Crystal  System  Method  Minimum Si–Ir separation [Å]  Silicon solute charge by Bader partitioning [e]  Expansion normal to the boundary relative to the clean boundary [Å]
Si at the Σ7 (321) symmetric tilt boundary with a [-111] tilt axis in fcc iridium  substituting for Ir, 1.21 solute atoms per nm²  r2SCAN  2.41  1.26  -0.03